Zn$_{4}$SSe$_{3}$ in P$\bar{4}$3m | HSE | computed energy band gap: 2.60 eV
Sn$_{7}$Ge$_{6}$Si$_{3}$ in Pm | HSE | computed energy band gap: 0.00 eV
ScAlN2 in R-3m, +3% biaxial strain in the (0001) plane | rVV10 | computed energy band gap: 0.53 eV
GeZr2O6 in Cm | CAM-B3LYP | computed energy band gap: 7.66 eV
Ba$_{3}$Cd$_{3}$SbAs$_{2}$H$_{3}$ in R3 | HSE | computed energy band gap: 1.72 eV
Ga$_{3}$AlN$_{4}$ in I$\bar{4}$2m, -4.5% strain along [001], no Poisson relaxation | r²SCAN | computed energy band gap: 3.03 eV [measured: Al0.25Ga0.75N (alloy): optical gap = 4.2 eV (film, nanostructure, 10 K, approximate absorption edge, waveguide layer in GaN quantum dot heterostructure, photoluminescence excitation)]
LiHfRhSi in F$\bar{4}$3m | HSE | computed energy band gap: 2.21 eV
Mg3Cu2In in P4/mmm, on the lattice of Mg3Pd2In | r²SCAN | computed energy band gap: 0.00 eV
RaSr$_{2}$Se$_{3}$ in P$\bar{3}$m1, -1% isotropic strain within the (11$\bar{2}$0) plane | M05-2X | computed energy band gap: 5.13 eV
RbBrF2 in R-3m, -2.25% biaxial strain in the (0001) plane | HSE | computed energy band gap: 4.52 eV
InZrPd$_{2}$ in P4/mmm | PBEsol+DMFT | computed energy band gap: 0.00 eV [measured: InZrPd2 (Heusler, Fm-3m): band gap = 0 eV (a metal, no gap)]
WTi2S5Te in P3m1 | HSEsol | computed energy band gap: 0.00 eV
MgPb$_{3}$Sn$_{2}$Te$_{6}$ in C2/m | HSE | computed energy band gap: 0.91 eV
Si7C in P-4m2, +1% biaxial strain in the (001) plane, other dimensions held | HSE (remark: doubtful) | computed energy band gap: 0.37 eV
AgGaTe$_{2}$O$_{8}$ in C2/m, at the lattice parameters of AgInTe$_{2}$O$_{8}$ | HSE | computed energy band gap: 2.08 eV
Nb$_{4}$GaSi in I422 | DFT-LDA | computed energy band gap: 0.00 eV